Q: What does PBEsol give for hexagonal GaAl$_{2}$C (P6$_{3}$/mmc, no. 194)?
A: The volume is 13.4 Å³ per atom.

Q: What does r2SCAN give for Sc2AlNbO7 (C2/m) (C2/m order with 0% unlike pairs)?
A: The energy of formation is -3.36 eV per atom.

Q: What does r2SCAN+rVV10 give for trigonal HfSn$_{4}$Se$_{10}$ (P$\bar{3}$m1, no. 164) (-1% isotropic strain within the (0001) plane)?
A: The hole mass (harmonic mean over directions) is 0.306 m_e.

Q: What does PBEsol give for tetragonal Li$_{10}$Zn$_{4}$O$_{9}$ (P4$_{2}$/nmc, no. 137) (+0.5% isotropic strain within the (001) plane)?
A: The volume is 9.5 Å³ per atom.

Task: estimate the LDA result for monoclinic Sr$_{5}$CaO$_{6}$ (C2/m, no. 12) (-3% isotropic strain within the (010) plane).
Answer: calculated smallest direct gap 3.119 eV

Q: What does r2SCAN give for tetragonal Zn$_{8}$Si (I4/mmm, no. 139) (at the lattice parameters of Cu$_{8}$Si)?
A: The mean distance to the nearest neighbour is 2.522 Å and the mean distance from the Zn site to its 12 nearest neighbours is 2.537 Å.

Q: What does SevenNet-l3i5 (machine-learned potential) give for Cd2Mg2SeTe3 (P3m1)?
A: The volume is 33.6 Å³ per atom.

Task: estimate the r2SCAN result for orthorhombic W$_{2}$Ru$_{5}$Pt (Amm2, no. 38).
Answer: density 15.63 g/cm³, mean distance to the nearest neighbour 2.682 Å, lattice constant a 4.357 Å, lattice constant b 5.506 Å, lattice constant c 9.460 Å and mean distance from the Pt site to its 12 nearest neighbours 2.725 Å